Simulation summary

4H-SiC (P6_3mc), defect pair of Mg replacing Si and B replacing C (MgSi–BC), 4H polytype, charge 0, spin 1/2, on the hexagonal site of Si and the quasi-cubic site of C, about C1 symmetry, nucleus: Si with 4 C at 1.86 to 1.89 Å, 1.86 Å from the atom with the most spin, the higher in isotropic coupling's size of 2 such by hybrid DFT (HSE06) (remark: this charge is never the stable one; the isotropic part lacks core polarization) -> isotropic part of the ²⁹Si hyperfine tensor 27.5 MHz, ²⁹Si anisotropic hyperfine parameter b (with A∥ = a + 2b) -0.98 MHz
Si, defect pair of substitutional Sb and substitutional Au (SbSi–AuSi), charge +1, spin 1/2, about Cs symmetry, nucleus: Si with 4 Si at 2.35 to 2.37 Å, 7.81 Å from the atom with the most spin, mean of 2 alike by hybrid DFT (HSE06) (remark: the ground state is unsure; the isotropic part lacks core polarization) -> isotropic part of the ²⁹Si hyperfine tensor -9.47 MHz, ²⁹Si anisotropic hyperfine parameter b (with A∥ = a + 2b) -2.30 MHz
zircon-type ZrSiO4, O vacancy (VO), charge +1, spin 1/2, about Cs symmetry, nucleus: Si with 3 O at 1.61 Å, with the most spin by r²SCAN on HSE06 geometries (remark: this charge is never the stable one; the isotropic part lacks core polarization) -> isotropic part of the ²⁹Si hyperfine tensor -514 MHz, ²⁹Si anisotropic hyperfine parameter b (with A∥ = a + 2b) -40.5 MHz